First-principles data

Hf4InGa (C2/m, #12) | r²SCAN | average DOS within approximately ±0.4 eV of the Fermi level: 0.423 states/eV per atom
HfScGa4 (Pmmm, #47), 1/1 SL | TM | average DOS within approximately ±0.4 eV of the Fermi level: 0.312 states/eV per atom
CaCoAuSi2 (I-4m2, #119) | HSEsol | average DOS within approximately ±0.4 eV of the Fermi level: 0.299 states/eV per atom | spin polarization near E_F: -12.66 % | maximum local spin moment: 1.891 Bohr magnetons
NdHg (Pm-3m, #221) | MVS | average DOS within approximately ±0.4 eV of the Fermi level: 2.636 states/eV per atom | spin polarization near E_F: 77.96 % | maximum local spin moment: 3.480 Bohr magnetons
TiMoMgC (P63mc, #186) | DFT-LDA | average DOS within approximately ±0.4 eV of the Fermi level: 0.665 states/eV per atom
ZrTaV4 (F-43m, #216), 1/1 SL | DFT-LDA | average DOS within approximately ±0.4 eV of the Fermi level: 1.379 states/eV per atom
Ti2Pt2CuPdAu2 (P-4m2, #115), 1/1 SL | GGA-PBEsol | average DOS within approximately ±0.4 eV of the Fermi level: 0.596 states/eV per atom
Ti2Ta2GeSi (P4mm, #99) | vdW-DF3-opt2 | average DOS within approximately ±0.4 eV of the Fermi level: 0.619 states/eV per atom
φ-AgIn2 | vdW-DF3-opt1 | average DOS within approximately ±0.4 eV of the Fermi level: 0.400 states/eV per atom
BaSrAu2P2 (I-4m2, #119), 1/1 SL | DFT-LDA | average DOS within approximately ±0.4 eV of the Fermi level: 0.301 states/eV per atom
Cu6InSn (P-6m2, #187), 1/1 SL | PBEsol+D3 | average DOS within approximately ±0.4 eV of the Fermi level: 0.297 states/eV per atom
CdHgS2 (R-3m, #166) | r2SCAN+rVV10 | average DOS within approximately ±0.4 eV of the Fermi level: 0.319 states/eV per atom
Zr6Si2BC (C2/m, #12), 1/1 SL | r2SCAN-L | average DOS within approximately ±0.4 eV of the Fermi level: 0.687 states/eV per atom
orthorhombic TiNiSi | r²SCAN | average DOS within approximately ±0.4 eV of the Fermi level: 0.474 states/eV per atom
HgCu2SbS4 (I-42m) | MS2 (remark: doubtful: the average over energy may be far from the value at the Fermi level itself, and can even change the other way) | average DOS within approximately ±0.4 eV of the Fermi level: 0.308 states/eV per atom
Ag4Pb2Se3S3 (Cm, #8), 1/1 SL | GGA-PBEsol | average DOS within approximately ±0.4 eV of the Fermi level: 0.450 states/eV per atom